| Crystal | Space group | Case | Functional | Remark | Result | observed |
|---|---|---|---|---|---|---|
| Ba$_2$ZrTiO$_6$ | P4/mmm | +2.4% biaxial strain in the (001) plane | MACE-MPA-0 (machine-learned potential) | - | volume 14.7 Å^3/atom | - |
| FePt3B2 | Fmm2 | - | SevenNet-l3i5 (machine-learned potential) | doubtful: it relaxed to a cell whose proportions differ from the given one's by over 8% | volume 11.9 Å^3/atom | - |
| ScBa$_2$Au$_3$O$_7$ | Pmmm | at 8 GPa | DFT (PBE) | - | calculated energy band gap 0.00 eV | - |
| NiBr$_2$ (nickelous bromide) | R$\bar{3}$m | - | DFT-LDA | - | lowest optical phonon frequency at Γ (imaginary shown as negative) 113.7 cm-1 | - |
| TaSi$_2$C$_3$ | P3m1 | -1% biaxial strain in the (0001) plane | DFT (PBEsol) | - | lattice parameter a 3.126 Å; lattice constant c 8.083 Å; mass per unit volume 6.632 g/cm3; mean NN distance 1.919 Å; minimum first-shell coordination distance d$_{min}$ of Ta 2.032 Å; longest Ta bond length in the first coordination shell 2.156 Å | - |
| PbMgSSe | P3m1 | - | PBE+D3(BJ) | - | hole conductivity effective mass (directional harmonic mean) 0.314 m_e | - |
| SrGd$_2$Si$_2$Se$_8$ | Cc | - | PBE+U | - | lattice parameter a 16.11 Å; lattice constant b 9.540 Å; lattice constant c 10.66 Å; cell angle beta (conventional cell) 120.0 ° | - |
| β-tritin tetranitride | P6$_3$/m | - | AM05 | doubtful: it includes the strain energy of another functional's geometry | formation energy 0.28 eV per atom | - |
| L12 YPt$_3$ | Pm$\bar{3}$m | - | DFT (PBE) | without LO-TO splitting | highest Γ-point phonon frequency 195 cm-1 | - |
| Ge$_3$C | P3m1 | +1.12% shear strain between [11-20] and [1-100] | DFT (PBE) | - | N(E) within ~0.2 eV of E$_F$ 0.136 states/eV per atom; strain energy 0.288 meV/atom; σ$_{shear}$ 0.497 GPa | - |
| Al$_3$AsSb$_2$ | P3m1 | +1.5% shear strain between [0001] and [1-100] | DFT (PBEsol) | - | strain energy 0.529 meV/atom; σ$_{shear}$ 0.419 GPa | - |
| Zn$_6$S$_5$Se | P3m1 | -0.75% biaxial strain in the (0001) plane | DFT (PBEsol) | - | volume 19.5 Å^3/atom | - |
| wurtzite indium monoantimonide | P6$_3$mc | - | r2SCAN+SOC | - | bulk modulus B$_0$ 45 GPa | InSb (zincblende, F-43m): bulk modulus = 47.4 GPa |
| SnGeO$_4$ | Cmmm | +1.5% shear strain between [010] and [001] | rigid-ion Morse (force field) | without LO-TO splitting | highest Γ-point phonon frequency 918 cm-1 | - |
| KNiPS$_4$ | P4$_2$/mnm | +2% biaxial strain in the (001) plane | DFT (r2SCAN) | - | strain energy 4.027 meV/atom; avg. in-plane stress (+ = tension) 1.271 GPa | - |
| AlNbO4 | P-4m2 | at 4 GPa | GW (G0W0 from PBE) | - | calculated energy band gap 3.52 eV | - |